Formula; Case; Theory; Remark; Shortest adsorbate-surface Ru-Ru bond length [Å]; Nearest-neighbour C_ads–Ru_surf distance [Å]; d_max(C-C) within the adsorbate [Å]; Internal Ru-H bond length of the adsorbate [Å]; Internal Ru-C bond length of the adsorbate [Å]
Ru(PhEt)(chd) adsorbed on Ru(10-15); PhEt: ethylbenzene, chd: 1,3-cyclohexadiene; rev-vdW-DF2; "a bond is so stretched that an adsorbate may be little more than its pieces; some starts fell apart, so it may be short-lived"; 2.54; 2.14; 1.54; 1.99; 2.14